Calculated properties

Q: What does r2SCAN give for Zr4Ti2Sn3C3 [C2/c]?
A: The Zr 4d electron count per atom (filled states) is 3.0, the centroid of the occupied Zr 4d PDOS (EF = 0) is -2.93 eV, the Ti 3d electron count per atom (filled states) is 2.8, the centroid of the occupied Ti 3d PDOS (EF = 0) is -2.42 eV, the Sn 5s electron count per atom (filled states) is 1.4 and the centroid of the occupied Sn 5s PDOS (EF = 0) is -7.73 eV.

Q: What does r2SCAN give for Zn2Au5Pd5 [C2/m, no. 12]?
A: The computed band gap is 0.00 eV.

Q: What does r2SCAN give for Pu3GaRb2O12 [C2/m, no. 12]?
A: The effective mass of holes at an angle of 22° to [101] is 14 m_0 and the m*h,b is 16 m_0.

Task: estimate the r2SCAN result for Sc4Pt3Cu [R-3m].
Answer: incompressibility 135 GPa

Task: estimate the HSE06 result for C4H7BrINS2 [Cc, no. 9].
Answer: computed minimum direct band gap 3.44 eV, computed Eg (with SOC) 3.38 eV and computed direct band gap with SOC 3.38 eV

Q: What does r2SCAN+rVV10 give for C5H9BCl3CuNO3 [Cc]?
A: The N 2p electron count per atom (filled states) is 3.5, the occupied N 2p band center relative to the valence band maximum is -7.58 eV, the H 1s electron count per atom (filled states) is 0.5, the occupied H 1s band center relative to the valence band maximum is -7.11 eV, the Cu 3d electron count per atom (filled states) is 9.3 and the occupied Cu 3d band center relative to the valence band maximum is -1.95 eV.

Q: What does r2SCAN give for SrMnNiGe2 [I-4m2]?
A: The ΔHf is -0.48 eV/atom.

Task: estimate the r2SCAN result for TaAcCeN4 [Cmcm, no. 63].
Answer: average electron effective mass 2.50 m_0